DFT results

With r²SCAN, we obtain for RuBe3 (Pmmn) a modulus of rigidity (G) of 146 GPa and a Young's modulus of 347 GPa. With anisotropic Eliashberg theory in r²SCAN, we obtain for TbScSe2 (C2/m) an anisotropic Eliashberg T$_c$ (r2SCAN) of 8.5 K. Calculations on a (001) slab of monoclinic Hf$_2$Te (C2/m) with r²SCAN yield an E$_{vac}$ − E$_F$ of 3.36 eV. Calculations on monoclinic NdNOF$_4$ (P2$_1$/m) with r²SCANh yield a volume of 13.5 Å³/atom. Calculations on Re2Mn3Si (P63/mmc) with r²SCAN yield a modulus of rigidity (G) of 147 GPa and a Young's modulus of 365 GPa. Calculations on a (21-30) slab of hexagonal FeZn$_3$ (P6$_3$/mmc) with r²SCAN yield a surface energy γ of 1.26 J/m². With Boltzmann equation in PET-MAD, on a structure that the potential relaxed and DFT didn't, we obtain for CsBaVO4 (P2_12_12_1) (temperature: 300) an average κ$_L$ at room temperature (MLIP, BTE) of 0.70 W/(m·K), a BTE-calculated κ$_{latt}$ in the direction of easiest heat flow at room temperature (ML interatomic potential) of 0.87 W/(m·K), a MLIP-BTE phonon thermal conductivity at room temperature, minimised over all directions of 0.57 W/(m·K), a κ$_L$,max/κ$_L$,min at room temperature (MLIP, BTE) of 1.51, a mean lattice contribution to the thermal conductivity at room temperature with all elements monoisotopic (Boltzmann equation, machine-learnt potential) of 0.71 W/(m·K) and an average phonon linewidth-to-frequency ratio at room temperature from the Boltzmann transport equation with a machine-learned interatomic potential of 5.54 %. Calculations on a (100) slab of tetragonal Mo$_2$Tc (P4$_2$/mmc) with r²SCAN+rVV10 yield a surface energy γ of 3.37 J/m². Calculations on trigonal ScAl$_2$C$_2$ (P-3m1) (spin-orbit: if heavy) with isotropic Eliashberg theory in r²SCAN yield a r2SCAN superconducting transition temperature from isotropic Eliashberg theory including any spin-orbit correction of 0.3 K. With DFT-LDA, we obtain for monoclinic BaLaScZrO$_6$ (C2/m) a modulus of rigidity (G) of 88 GPa and a Young's modulus of 226 GPa. Calculations on LaBO3 (Pnma) with HSE yield a calculated direct band gap of 6.72 eV. With r²SCAN, we obtain for cubic TiB$_{12}$ (Fm-3m) a net spin moment of 0.00 μB per atom. With r²SCAN, with independent particles, we obtain for tetragonal BaMgSi (P4/nmm) an extinction coefficient k of the film at 193 nm of 1.82 and a film n at 193 nm of 0.72. With r²SCAN, we obtain for rhombohedral Hf$_6$WO$_6$N$_6$ (R-3) a bulk modulus B of 244 GPa. With r²SCAN, we obtain for perovskite bismuth indate (Pna2$_1$) (remark: with spin-orbit coupling) a signed distance to the hull of all other phases (positive above) of 33 meV/atom. Calculations on tetragonal AgZn$_2$AlSe$_4$ (P-42m) with r²SCAN yield a net spin moment of 0.00 μB per atom.